Calculated properties

Formula & System & Method & Remark & Core-level Hf 4f7/2 binding energy (from the vacuum level of the adsorbate-free surface, calibrated to one measured line) [eV] \\
\hline
surface-fluorinated (-111)-oriented monoclinic HfO2 (fluorine areal density 18.3 nm⁻²) & surface Hf atom (bonded to 4 F and 4 O; 2.2 Å below the adsorbate-free surface's top heavy atom) beside intact adsorbed MeSH, coverage 0.76 per nm² & PBEsol ΔSCF on r2SCAN+rVV10 geometries & its lab check passed, but had no case like this; the surface is metastable, as it has a lower form; its calibration, in a metal, may not carry over; a bond of the surface opens; less sure for a transition metal in a compound & 24.23 \\